{"formula": "Co10Ta5V", "sg": "Immm", "case": "-1.5% (001) biaxial strain", "xc": "PET-OMat-S (machine-learned potential)", "energy relative to the unstrained cell [meV/atom]": 6.381, "mean in-plane stress, positive in tension [GPa]": -5.356}
{"formula": "MnNi5", "sg": "P-62m", "case": "-2.25% biaxial strain in the (0001) plane", "xc": "r²SCAN", "density of states within about 0.2 eV of the Fermi level [states/eV per atom]": 0.949, "spin polarisation near the Fermi level [%]": -67.90, "largest spin moment on one atom [μB]": 3.510}
{"formula": "Y5Pb2O12", "sg": "C2/m", "xc": "SevenNet-0 (machine-learned potential)", "bulk modulus [GPa]": 122}
{"formula": "Ga5In3S3Se5", "sg": "P3m1", "case": "-1.5% (0001) biaxial strain", "xc": "rev-vdW-DF2", "hole mass (harmonic mean over directions) [m_e]": 0.272, "energy relative to the unstrained cell [meV/atom]": 3.868, "mean in-plane stress, positive in tension [GPa]": -1.568}